Computed values

Q: What does r2SCAN give for intermetallic CaCd₂ [Imma, #74]?
A: The root-mean-square displacement of calcium atoms along a at 298 K is 0.127 Å, the u_rms(Ca) along b at 298 K is 0.117 Å, the rms displacement of Ca along c at 298 K is 0.128 Å, the root-mean-square displacement of cadmium atoms along a at 298 K is 0.111 Å, the u_rms(Cd) along b at 298 K is 0.149 Å and the rms displacement of Cd along c at 298 K is 0.117 Å.

Task: estimate the r2SCAN result for LaCo₂Ge₂ (lanthanum cobalt germanide) [I4/mmm, #139].
Answer: rms displacement of La along c at 298 K 0.086 Å, root-mean-square displacement of lanthanum perpendicular to the c axis at 298 K 0.072 Å, rms displacement of Co along c at 298 K 0.081 Å, root-mean-square displacement of cobalt perpendicular to the c axis at 298 K 0.076 Å, rms displacement of Ge along c at 298 K 0.084 Å and root-mean-square displacement of germanium perpendicular to the c axis at 298 K 0.072 Å

Task: estimate the r2SCAN result for Sn₂Be₂AsP₃ [C2, #5].
Answer: root-mean-square displacement of beryllium atoms along a at 298 K 0.092 Å, u_rms(Be) along b at 298 K 0.094 Å, rms displacement of Be along c at 298 K 0.094 Å, root-mean-square displacement of tin atoms along a at 298 K 0.083 Å, u_rms(Sn) along b at 298 K 0.082 Å and rms displacement of Sn along c at 298 K 0.082 Å

Q: What does r²SCAN+rVV10 give for MnPS₃ [C2/m, #12]?
A: The root-mean-square displacement of sulfur atoms along a at 298 K is 0.099 Å, the u_rms(S) along b at 298 K is 0.099 Å and the rms displacement of S along c at 298 K is 0.123 Å.

Q: What does r2SCAN give for YBiO3 [C2/c]?
A: The root-mean-square displacement of yttrium atoms along a at 298 K is 0.077 Å, the u_rms(Y) along b at 298 K is 0.084 Å, the rms displacement of Y along c at 298 K is 0.074 Å, the root-mean-square displacement of bismuth atoms along a at 298 K is 0.095 Å, the u_rms(Bi) along b at 298 K is 0.086 Å and the rms displacement of Bi along c at 298 K is 0.093 Å.

Q: What does r²SCAN+rVV10 give for Ag3NbTe2Se2 [Cmm2]?
A: The root-mean-square displacement of silver atoms along a at 298 K is 0.166 Å, the u_rms(Ag) along b at 298 K is 0.169 Å, the rms displacement of Ag along c at 298 K is 0.171 Å, the root-mean-square displacement of niobium atoms along a at 298 K is 0.107 Å, the u_rms(Nb) along b at 298 K is 0.108 Å and the rms displacement of Nb along c at 298 K is 0.111 Å.

Q: What does r²SCAN+U give for Cs3Fe2F9 [P63/mmc]?
A: The rms displacement of Cs along c at 298 K is 0.157 Å, the root-mean-square displacement of cesium perpendicular to the c axis at 298 K is 0.138 Å, the rms displacement of Fe along c at 298 K is 0.120 Å, the root-mean-square displacement of iron perpendicular to the c axis at 298 K is 0.118 Å, the rms displacement of F along c at 298 K is 0.145 Å and the root-mean-square displacement of fluorine perpendicular to the c axis at 298 K is 0.149 Å.

Task: estimate the r2SCAN result for Rb₅SiO₅H [C2/m, #12].
Answer: root-mean-square displacement of rubidium atoms along a at 298 K 0.135 Å, u_rms(Rb) along b at 298 K 0.143 Å, rms displacement of Rb along c at 298 K 0.138 Å, root-mean-square displacement of hydrogen atoms along a at 298 K 0.228 Å, u_rms(H) along b at 298 K 0.158 Å and rms displacement of H along c at 298 K 0.310 Å

Task: estimate the r²SCAN+U result for CaMn(SeO4)2 [I-4m2].
Answer: rms displacement of Ca along c at 298 K 0.072 Å, root-mean-square displacement of calcium perpendicular to the c axis at 298 K 0.094 Å, rms displacement of Mn along c at 298 K 0.087 Å, root-mean-square displacement of manganese perpendicular to the c axis at 298 K 0.121 Å, rms displacement of Se along c at 298 K 0.067 Å and root-mean-square displacement of selenium perpendicular to the c axis at 298 K 0.089 Å

Q: What does r2SCAN give for Tm2Cu(SO4)2(TeO3)2 [P-1]?
A: The root-mean-square displacement of tellurium atoms along a at 298 K is 0.070 Å, the u_rms(Te) along b at 298 K is 0.080 Å, the rms displacement of Te along c at 298 K is 0.078 Å, the root-mean-square displacement of sulfur atoms along a at 298 K is 0.082 Å, the u_rms(S) along b at 298 K is 0.077 Å and the rms displacement of S along c at 298 K is 0.077 Å.

Task: estimate the r²SCAN+U result for ludwigite-type Ni₂GaO₅B.
Answer: root-mean-square displacement of boron atoms along a at 298 K 0.062 Å, u_rms(B) along b at 298 K 0.060 Å, rms displacement of B along c at 298 K 0.068 Å, root-mean-square displacement of oxygen atoms along a at 298 K 0.065 Å, u_rms(O) along b at 298 K 0.064 Å and rms displacement of O along c at 298 K 0.075 Å

Q: What does r2SCAN give for AgZnInF₆ (silver zinc indium fluoride) [P3̄1c, #163]?
A: The rms displacement of F along c at 298 K is 0.164 Å and the root-mean-square displacement of fluorine perpendicular to the c axis at 298 K is 0.144 Å.

Q: What does r2SCAN give for Ba9Ge4O [I4/m]?
A: The rms displacement of Ba along c at 298 K is 0.147 Å, the root-mean-square displacement of barium perpendicular to the c axis at 298 K is 0.152 Å, the rms displacement of Ge along c at 298 K is 0.123 Å, the root-mean-square displacement of germanium perpendicular to the c axis at 298 K is 0.129 Å, the rms displacement of O along c at 298 K is 0.122 Å and the root-mean-square displacement of oxygen perpendicular to the c axis at 298 K is 0.120 Å.

Task: estimate the r2SCAN result for In2O3 [Pbca].
Answer: root-mean-square displacement of indium atoms along a at 298 K 0.062 Å, u_rms(In) along b at 298 K 0.065 Å, rms displacement of In along c at 298 K 0.065 Å, root-mean-square displacement of oxygen atoms along a at 298 K 0.072 Å, u_rms(O) along b at 298 K 0.076 Å and rms displacement of O along c at 298 K 0.075 Å

Q: What does r²SCAN+U give for alpha-MnMoO4-type CrVO4 [C2/m]?
A: The root-mean-square displacement of chromium atoms along a at 298 K is 0.062 Å, the u_rms(Cr) along b at 298 K is 0.061 Å, the rms displacement of Cr along c at 298 K is 0.061 Å, the root-mean-square displacement of vanadium atoms along a at 298 K is 0.060 Å, the u_rms(V) along b at 298 K is 0.062 Å and the rms displacement of V along c at 298 K is 0.059 Å.

Task: estimate the r2SCAN result for LiCsSeO₄ [P31c, #159].
Answer: rms displacement of O along c at 298 K 0.167 Å and root-mean-square displacement of oxygen perpendicular to the c axis at 298 K 0.158 Å

Q: What does r2SCAN give for NaHgPO4 [Cmcm]?
A: The root-mean-square displacement of sodium atoms along a at 298 K is 0.109 Å, the u_rms(Na) along b at 298 K is 0.121 Å, the rms displacement of Na along c at 298 K is 0.107 Å, the root-mean-square displacement of mercury atoms along a at 298 K is 0.126 Å, the u_rms(Hg) along b at 298 K is 0.105 Å and the rms displacement of Hg along c at 298 K is 0.087 Å.

Q: What does r²SCAN+U+rVV10 give for Tutton salt Tl₂Mn(SO₄)₂·6H₂O?
A: The root-mean-square displacement of oxygen atoms along a at 298 K is 0.181 Å, the u_rms(O) along b at 298 K is 0.173 Å and the rms displacement of O along c at 298 K is 0.176 Å.

Q: What does r2SCAN give for RbLiHfS₃ (rubidium lithium hafnium sulfide) [Cmcm, #63]?
A: The root-mean-square displacement of hafnium atoms along a at 298 K is 0.075 Å, the u_rms(Hf) along b at 298 K is 0.109 Å, the rms displacement of Hf along c at 298 K is 0.083 Å, the root-mean-square displacement of sulfur atoms along a at 298 K is 0.088 Å, the u_rms(S) along b at 298 K is 0.101 Å and the rms displacement of S along c at 298 K is 0.090 Å.

Q: What does r2SCAN give for EuZrS₃ (europium zirconium sulfide) [Pnma, #62]?
A: The root-mean-square displacement of sulfur atoms along a at 298 K is 0.094 Å, the u_rms(S) along b at 298 K is 0.099 Å and the rms displacement of S along c at 298 K is 0.101 Å.

Q: What does r²SCAN+rVV10 give for Al₂Si₄O₁₂ [P1̄, #2]?
A: The root-mean-square displacement of oxygen atoms along a at 298 K is 0.089 Å, the u_rms(O) along b at 298 K is 0.085 Å and the rms displacement of O along c at 298 K is 0.086 Å.

Q: What does r²SCAN+rVV10 give for MgCdSn₂As₄ (magnesium cadmium tin arsenide) [I4̄, #82]?
A: The rms displacement of Mg along c at 298 K is 0.128 Å, the root-mean-square displacement of magnesium perpendicular to the c axis at 298 K is 0.124 Å, the rms displacement of Cd along c at 298 K is 0.137 Å, the root-mean-square displacement of cadmium perpendicular to the c axis at 298 K is 0.131 Å, the rms displacement of Sn along c at 298 K is 0.103 Å and the root-mean-square displacement of tin perpendicular to the c axis at 298 K is 0.108 Å.

Q: What does r²SCAN+rVV10 give for ZnAg₂SiTe₄ [I4̄, #82]?
A: The rms displacement of Te along c at 298 K is 0.134 Å and the root-mean-square displacement of tellurium perpendicular to the c axis at 298 K is 0.123 Å.

Task: estimate the r²SCAN+rVV10 result for YVSe₄ (yttrium vanadium selenide) [P1̄, #2].
Answer: root-mean-square displacement of yttrium atoms along a at 298 K 0.107 Å, u_rms(Y) along b at 298 K 0.126 Å, rms displacement of Y along c at 298 K 0.144 Å, root-mean-square displacement of vanadium atoms along a at 298 K 0.107 Å, u_rms(V) along b at 298 K 0.118 Å and rms displacement of V along c at 298 K 0.129 Å

Q: What does r2SCAN give for Ti3Nb2C4 [C2/m]?
A: The root-mean-square displacement of titanium atoms along a at 298 K is 0.051 Å, the u_rms(Ti) along b at 298 K is 0.053 Å, the rms displacement of Ti along c at 298 K is 0.051 Å, the root-mean-square displacement of niobium atoms along a at 298 K is 0.052 Å, the u_rms(Nb) along b at 298 K is 0.050 Å and the rms displacement of Nb along c at 298 K is 0.051 Å.

Q: What does r2SCAN give for TiSn₃O₈ (titanium tin oxide) [Immm, #71]?
A: The root-mean-square displacement of titanium atoms along a at 298 K is 0.056 Å, the u_rms(Ti) along b at 298 K is 0.065 Å, the rms displacement of Ti along c at 298 K is 0.070 Å, the root-mean-square displacement of tin atoms along a at 298 K is 0.049 Å, the u_rms(Sn) along b at 298 K is 0.059 Å and the rms displacement of Sn along c at 298 K is 0.059 Å.

Task: estimate the r2SCAN result for CuPSe [Pnma, #62].
Answer: root-mean-square displacement of copper atoms along a at 298 K 0.100 Å, u_rms(Cu) along b at 298 K 0.123 Å, rms displacement of Cu along c at 298 K 0.106 Å, root-mean-square displacement of phosphorus atoms along a at 298 K 0.084 Å, u_rms(P) along b at 298 K 0.095 Å and rms displacement of P along c at 298 K 0.090 Å

Task: estimate the r2SCAN result for Dy₃GaO₆ (dysprosium gallium oxide) [Cmc2₁, #36].
Answer: root-mean-square displacement of oxygen atoms along a at 298 K 0.078 Å, u_rms(O) along b at 298 K 0.075 Å and rms displacement of O along c at 298 K 0.073 Å

Q: What does r2SCAN give for Y₂CaGe₄O₁₂ [Cmme, #67]?
A: The root-mean-square displacement of germanium atoms along a at 298 K is 0.067 Å, the u_rms(Ge) along b at 298 K is 0.070 Å, the rms displacement of Ge along c at 298 K is 0.066 Å, the root-mean-square displacement of oxygen atoms along a at 298 K is 0.087 Å, the u_rms(O) along b at 298 K is 0.089 Å and the rms displacement of O along c at 298 K is 0.086 Å.

Task: estimate the r²SCAN+rVV10 result for In₃AgAs₂S₂ [P4̄m2, #115].
Answer: rms displacement of Ag along c at 298 K 0.197 Å, root-mean-square displacement of silver perpendicular to the c axis at 298 K 0.192 Å, rms displacement of In along c at 298 K 0.120 Å, root-mean-square displacement of indium perpendicular to the c axis at 298 K 0.114 Å, rms displacement of As along c at 298 K 0.109 Å and root-mean-square displacement of arsenic perpendicular to the c axis at 298 K 0.106 Å

Q: What does r²SCAN+U give for Sr2CoWO6 [P21/c]?
A: The root-mean-square displacement of tungsten atoms along a at 298 K is 0.058 Å, the u_rms(W) along b at 298 K is 0.058 Å, the rms displacement of W along c at 298 K is 0.060 Å, the root-mean-square displacement of oxygen atoms along a at 298 K is 0.089 Å, the u_rms(O) along b at 298 K is 0.094 Å and the rms displacement of O along c at 298 K is 0.092 Å.

Task: estimate the r2SCAN result for Na₅Hf₂F₁₃ (sodium hafnium fluoride) [C2/m, #12].
Answer: root-mean-square displacement of fluorine atoms along a at 298 K 0.129 Å, u_rms(F) along b at 298 K 0.134 Å and rms displacement of F along c at 298 K 0.125 Å